Computed values

| Crystal | Symmetry | Functional | Remark | B/G ratio | Longitudinal sound velocity vL [km/s] | Shear wave velocity [km/s] | Average sound speed v_avg [km/s] | Debye temperature TD [K] | κ_min [W/(m K)] |
|---|---|---|---|---|---|---|---|---|---|
| Y4AgAl3 | No. 123 | r2SCAN meta-GGA | metallic, and in good metals electrons carry most of the heat | 2.11 | 4.78 | 2.57 | 2.87 | 298 | 0.67 |